Formula & Symmetry & Case & Method & Remark & Result \\
\hline
tantalum hemicarbide & No. 164 & Si at the C position, chemical potentials bounded by the elemental phases or spontaneous vacancy formation, competing compounds not considered & optB86b-vdW on r²SCAN geometries & not checked against measurements & dissolution energy of Si from bulk Si (Ta-rich) 2.05 eV; dissolution energy of Si from bulk Si (C-rich) 4.04 eV \\
dimolybdenum nitride & No. 141 & Ta at the Mo position & DFT (r2SCAN) & not checked against measurements; the host's order may not be its lowest; the perfect host can distort, which makes this less sure & solution energy of Ta relative to bulk Ta and bulk Mo -1.19 eV \\
an extra Na atom in amorphous Ta3N5 & - & charge +1, Fermi level at mid-gap, mean over cells' lowest sites & PBEsol on r²SCAN geometries & not checked against measurements; a learned potential made the glass & dissolution energy relative to bulk Na -2.52 eV; solution energy with a gas-phase Na atom as reference -3.67 eV \\
an extra Ir atom in fluorosilicate glass (SiOF) with 7% F & - & charge -1, Fermi level at mid-gap, mean over cells' lowest sites & r²SCAN+rVV10 on r²SCAN geometries & not checked against measurements; the glass is a bond-switching model & dissolution energy relative to bulk Ir 6.25 eV; solution energy with a gas-phase Ir atom as reference -1.32 eV \\
CuAl2 & I4/mcm & Hf on Cu's site & optB86b-vdW on r²SCAN geometries & not checked against measurements & solution energy of Hf relative to bulk Hf and bulk Cu 1.70 eV \\
single interstitial Mo atom in a-La2O3 & - & q = +5, midgap Fermi level, mean over the most stable site in each supercell & DD-PBE0 on r²SCAN geometries & not checked against measurements; a learned potential made the glass; the glass settled further in some cells; this method may prefer other sites & solution energy with a gas-phase Mo atom as reference -6.13 eV \\
single interstitial Na atom in a-ZrSiO4 & - & q = +1, midgap Fermi level, mean over the most stable site in each supercell & DD-PBE0 on r²SCAN geometries & not checked against measurements; a learned potential made the glass & solution energy with a gas-phase Na atom as reference -3.92 eV \\
RuTi & No. 221 & Al at the Ru position & RPBE on r²SCAN geometries & not checked against measurements & solution energy of Al relative to bulk Al and bulk Ru 0.91 eV \\